DFT-HSE06 run on lead selenide, 2D sheet, -0.5% in-plane uniaxial strain perpendicular to the shortest lattice vector finished: calculated smallest direct gap = 1.678 eV
DFT (LDA) run on orthorhombic TiPbO4 in Cmmm, No. 65, +2.4% (001) biaxial strain finished: calculated smallest direct gap = 0.696 eV
DFT-PBE run on Mo3S4Se2, 2D sheet finished: calculated smallest direct gap = 1.712 eV
DFT-PBE run on cubic ReAgS4 in Fd-3m, No. 227 finished: calculated smallest direct gap = 1.349 eV
HSE03 run on cubic InAgRb2Br6 in Fm-3m, No. 225 finished: calculated smallest direct gap = 0.951 eV
PBEsol+D3(BJ) run on TlGaTe2, sheet finished: calculated smallest direct gap = 0.624 eV
PBE0@PBE run on 2H-zinc selenide finished: calculated smallest direct gap = 3.286 eV; vs experimental value: band gap 2.83 eV (wurtzite, 300 K, direct)
HSE06@PBE run on tetragonal CdSnCs2I6 in P4/m, No. 83, cell parameters taken from Cs2SnGeI6 finished: calculated smallest direct gap = 2.054 eV
PBEsol0 run on cubic titanium dioxide in Fm-3m, No. 225 finished: calculated smallest direct gap = 4.062 eV; vs experimental value: TiO2 (anatase, I41/amd): smallest direct gap 3.5 eV
GW (G0W0 from PBE) run on rhombohedral B2NP in R3m, No. 160, +0.75% (0001) biaxial strain finished: calculated smallest direct gap = 2.352 eV
PBEsol+D3(BJ)-ATM run on hexagonal GeSiC2 in P-6m2, No. 187, uniaxial strain ∥ [0001]: +1% finished: calculated smallest direct gap = 1.504 eV
DFT-PBEsol run on tetragonal SnHfCa2O6 in P4/mmm, No. 123 finished: calculated smallest direct gap = 3.232 eV